First-principles data

## AP-stacked heterobilayer of GaSe-structured InS over ZrSe2 with the AbC BaaB stacking sequence, sites lettered from the bottom, anions in capitals, strained to a common lattice
rev-vdW-DF2 results
remark: not checked against measurements
calculated bandgap energy: 0.57 eV

## Y–Gd co-doped polar o-phase HfO2 (Pca2_1) with Y on 6.25% and Gd on 6.25% of cation sites, compensated by vacancies on 3.12% of O sites, stress-free, one quasi-random Hf28Y2Gd2O62 cell, lowest unconstrained path found for polarization reversal in 32 formula units
HSE06 on r2SCAN+rVV10 geometries results
remark: 4f levels left out
calculated bandgap energy (at the transition state): 5.61 eV